Crystal & Space group & Case & Method & Remark & Result \\
\hline
free-standing (011) slab of polar orthorhombic (Pca21) HfO$_2$ with 12 cation layers & - & c-axis polarization, per 37 Å² cell: 1 extra OH⁻ on the positive side, 1 extra H⁺ on the negative side & LDA on r2SCAN+rVV10 geometries & not checked against measurements; the bare film is only metastable & H$_2$O adsorption energy per pair of charges placed on the faces, relative to the clean slab (negative if exothermic) -3.876 eV \\
free-standing monolayer 1H-MoS$_2$ with one Re_Mo substitutional defect and one adsorbed Ga atom & - & - & HSE06+rVV10 on r2SCAN+rVV10 geometries & the same calculation in r2SCAN+rVV10 missed its lab check & E$_{bind}$ at the most favourable binding site, free-atom reference, positive when bound 1.83 eV; transition-state energy relative to the isolated atom, for passage through the sheet 2.05 eV; energy of the most strongly bound site measured from the adatom state on the pristine sheet -0.32 eV; transition-state energy of through-layer migration, adatom on the pristine layer as reference 3.56 eV \\
amorphous In-Zn oxide (In:Zn = 2:1) & - & Zn atom (bonded to 5 O and 1 H; to 5 O without the defect; 2.25 Å from the defect) at interstitial H (charge -1; as H on metal; nearest metals Zn at 1.6 Å, Zn at 2.2 Å, Zn at 2.7 Å, In at 2.8 Å and Zn at 3.0 Å) & LAK on r2SCAN geometries & such values missed their lab check; a learned potential made the glass; usually not the lowest form at this charge; includes a lasting rearrangement of the glass; the sign means little, as η is near 1 & ⁶⁷Zn quadrupole coupling C_Q (eQV_zz/h) -14.4 MHz \\
6-layer stack of BN in Ab Ca Ab Ca Ab Bc stacking & - & stacking sequence read from the bottom up, capital letters denote anions & r2SCAN+rVV10 & not checked against measurements & VBM energy at K with the top-side vacuum level set to zero -5.891 eV; proportion of the valence-band-edge state localised in layer 1 from the bottom 0.00 %; proportion of the valence-band-edge state localised in layer 2 from the bottom 57 %; proportion of the valence-band-edge state localised in layer 3 from the bottom 0.00 %; proportion of the valence-band-edge state localised in layer 4 from the bottom 43 %; proportion of the valence-band-edge state localised in layer 5 from the bottom 0.00 % \\
bare Si(100), with buckled dimers (p(2×2)) & - & C atom (bonded to H and 2 C, and to Si of the surface; one of 2 alike) of intact adsorbed phenol, coverage 0.85 per nm² & r2SCAN+rVV10 & - & bonded C–H distance 1.09 Å; d(C–C) 1.50 Å; d(C–Si_surf) 1.96 Å; height above the topmost non-hydrogen atom of the adsorbate-free surface 1.7 Å \\
polar Pca2₁ HfO$_2$ containing In on 6.25% of cation sites together with compensating O-site vacancies on 1.56% of O sites & - & ε = 0% (biaxial), (001) film, Hf$_{30}$In$_2$O$_{63}$ SQS supercell, uniform P reversal along the tetragonal-mediated path & r2SCAN+rVV10 & - & V$_{TS}$ per cation 33.29 Å3; calculated band-gap energy (at the transition state) 4.06 eV \\
HfC (hafnium(IV) carbide) & Fm$\bar{3}$m, No. 225 & under [100] uniaxial tensile stress & r2SCAN & not checked against measurements; approximate; only a few wavevectors were tested & ideal strength (true stress, limited by phonon instability) 26.3 GPa; nominal tensile strain at the onset of instability 8.5 % \\
hydroxylated α-cristobalite SiO$_2$(101) with 4.9 single silanols per nm² & - & reaction O-Co(iPr-amd)* + H2 → O-CoH* + HiPr-amd (co-reactant's ligand exchange; following O-H* + Co(iPr-amd)2 → O-Co(iPr-amd)* + HiPr-amd; the grafted Co is bonded to one O and one OH of the surface; iPr-amd = N,N'-diisopropylacetamidinato), 1.63 nm² surface cell & transition-state theory on ωB97M-V//r2SCAN+rVV10 & r2SCAN+rVV10 missed its lab check on barriers; the products lie above the transition state; the reference surface isn't in its lowest form; the reference surface relaxed to a lower form & base-10 logarithm of the per-site rate (s⁻¹, per free site) of barrier crossing from the gas at 1 Torr and 100 °C -5.1; base-10 logarithm of the per-site rate (s⁻¹, per free site) of barrier crossing from the gas at 1 Torr and 200 °C -3.3; base-10 logarithm of the per-site rate (s⁻¹, per free site) of barrier crossing from the gas at 1 Torr and 300 °C -2.1; base-10 logarithm of the per-site rate (s⁻¹, per free site) of barrier crossing from the gas at 1 Torr and 400 °C -1.2 \\